Simulation summary

According to rev-vdW-DF2, a selenium substitutional on copper in SrCu₂O₂ (Fddd) (1 in 12) has a total spin moment m_s of the cell of 0.947 μ_B and a maximum local spin moment of 0.249 μ_B.
At the DFT-PBEsol level, a gallium substitutional on cobalt in natrochalcite-type NaH₃Co₂Mo₂O₁₀ (1 in 4) shows a total spin moment m_s of the cell of 8 μ_B and a maximum local spin moment of 2.345 μ_B.
At the HISS level, neutral lithium in an interstitial position in Ba₆Os₂N₆O (R3̄) (30-atom cell) shows a total spin moment m_s of the cell of 1 μ_B and a maximum local spin moment of 0.666 μ_B.
At the DFT-PBEsol level, Fe substituting for In (site 3 of 3) in In6NPAs4 (C2) (1 in 24) (remark: doubtful: the moment doesn't fit the electron count, so bands are partly filled on this k-mesh) shows a total spin moment m_s of the cell of 4.493 μ_B and a maximum local spin moment of 2.995 μ_B.